Computed values

With r2SCAN meta-GGA, we obtain for orthorhombic Ba6AlSi5 (space group Amm2, No. 38) an atomic volume of 32.8 Å³/atom.